First-principles data

When OsS₂Br₆ (C2/c) is calculated with DFT-HSE06, the calculated direct band gap is 2.22 eV.
When RbLiHfF₆ (F4̄3m) is calculated with DFT-HSE06, the calculated direct band gap is 9.88 eV.
We ran DFT-r2SCAN on CaEuO2 (R-3m) and found that its mass per unit volume is 6.20 g/cc, its energy relative to competing phases is 37 meV per atom, its E_coh is 5.57 eV per atom and its electronic density of states at the Fermi level N(E_F) is 0.28 per eV per atom.
When K₂MoF₆ (P3̄m1) is calculated with r²SCAN+U (remark: the magnetic order is undecided), the net magnetic moment μ is 0.2 μB per atom.
When Eu₂HfZrO₆ (I4/m) is calculated with DFT-PBE, the max. atomic moment is 6.70 μB, the μ_0M_s is 1.17 T and the min(E_non-FM) − E_FM is 0.0 meV per magnetic atom.
When Na₂H(OH) (Pnma) is calculated with DFT-PBE, the mass per unit volume is 1.60 g/cc, the energy relative to competing phases is 17 meV per atom and the E_coh is 2.82 eV per atom.
When Ni₇Zn₂Te (P4/nmm) is calculated with DFT-PBE, the E_f is -0.1 eV per atom.
In the lab, MnO2 (β, polianite, P42/mnm) shows a density of 5.2 g/cm³ (well-formed crystals). We ran r²SCAN+U on CdI2-type MnO₂ and found that its mass per unit volume is 4.33 g/cc and its energy relative to competing phases is 53 meV per atom.
We ran DFT-r2SCAN on VCuAl (Imma) and found that its shear modulus G is 102 GPa and its Young modulus is 252 GPa.
When AgAuS (Pnma) is calculated with r²SCAN+rVV10, the calculated energy band gap is 0.8 eV.
We ran DFT-r2SCAN on BaCdSi (P6₃/mmc) and found that its mass per unit volume is 5.15 g/cc, its energy relative to competing phases is -6 meV per atom, its E_coh is 3.03 eV per atom and its electronic density of states at the Fermi level N(E_F) is 0.12 per eV per atom.
When Ca2CrRuO6 (P21/m) is calculated with r²SCAN+U, the net magnetic moment μ is 0.0 μB per atom.